Calculated properties

At the r²SCAN level, Ti6O [P-31m] (no spin) shows a heat of formation of -0.88 eV per atom.
According to HSE, InMgCuTe3 [C222_1] has a heat of formation of -0.62 eV per atom.
According to r²SCANh, CaGeN2 [I-42d] has a heat of formation of -0.80 eV per atom.
According to r²SCAN+rVV10, Mg5Te4S [I-4] has a heat of formation of -1.14 eV per atom.
At the r²SCAN level, GaScO3 [P6_3cm] shows a heat of formation of -2.97 eV per atom.
According to r²SCAN, KNdO2 [R-3m] has a heat of formation of -2.83 eV per atom.
According to r²SCAN, In2CuSc [Cmcm] has a heat of formation of -0.33 eV per atom.
At the r²SCANh level, Mg8Hg7Zn16GeS32 [P-42m] shows a heat of formation of -0.96 eV per atom.
According to r²SCAN, Zr5Se [C2/m] has a heat of formation of -0.32 eV per atom.
According to r²SCAN, Bi2PbBa7O2 [I4/mmm] has a heat of formation of -1.66 eV per atom.
At the r²SCAN level, GaSc36Ge18N18 [P-6m2] (spin-unpolarized) shows a heat of formation of -1.41 eV per atom.
At the r²SCAN level, Ru2YSiC [Cmcm] shows a heat of formation of -0.70 eV per atom.
According to r²SCAN, PdHf2 [I4/mmm] has a heat of formation of -0.52 eV per atom.
According to r²SCAN, CuYTe2 [P2/m] has a heat of formation of -1.06 eV per atom.
At the r²SCAN level, tetragonal MnRh2Sb shows a heat of formation of -0.50 eV per atom.
According to r²SCAN, WTaNaO6 [Imma] has a heat of formation of -2.60 eV per atom.
According to r²SCAN+rVV10, Ga2Se5 [C2/m] has a heat of formation of -0.46 eV per atom.
According to r²SCAN, Dy2Se3 (dysprosium(III) selenide) [Fddd] has a heat of formation of -2.20 eV per atom. Measurements on Dy2Se3 (phase not stated) find a formation enthalpy of -964 kJ/mol, or -2 eV/atom (direct synthesis calorimetry).
At the r²SCAN level, GaY3N [Pm-3m] shows a heat of formation of -1.12 eV per atom.
At the r²SCAN+rVV10 level, Ga2TeS [P-6m2] shows a heat of formation of -0.51 eV per atom.
At the r²SCAN+rVV10 level, PbLa3O [Pm-3m] shows a heat of formation of -1.66 eV per atom.
At the HSE level, bixbyite-type vanadium trioxide shows a heat of formation of -2.78 eV per atom. In experiments on V2O3 (R-3c), the formation enthalpy is -1210 kJ/mol (298 K).
At the r²SCAN level, AuTi2 [I4/mmm] shows a heat of formation of -0.37 eV per atom.
At the r²SCAN level, BeAg2SiTe4 [I-4] shows a heat of formation of -0.20 eV per atom.
According to r²SCAN+rVV10, Bi2Mn2Ca [P2_1/m] has a heat of formation of -0.39 eV per atom.
According to r²SCAN+rVV10, SiSe (silicon monoselenide) [Pnma] has a heat of formation of 0.03 eV per atom.
According to r²SCAN, AlNb3C2 [P6_3/mmc] has a heat of formation of -0.64 eV per atom.
At the HSE06+D3 level, Li3PS4 (lithium orthothiophosphate) [I-42m] shows a heat of formation of -1.08 eV per atom.
At the r²SCAN+rVV10 level, OsMo5Ta6 [Immm] shows a heat of formation of -0.30 eV per atom.
According to r²SCAN, Pd3Te8 [R-3] has a heat of formation of -0.23 eV per atom.
At the r²SCAN level, Ga4Ti3 [I4/mmm] shows a heat of formation of -0.46 eV per atom.
At the r²SCAN level, cubic barium thorate shows a heat of formation of -3.53 eV per atom.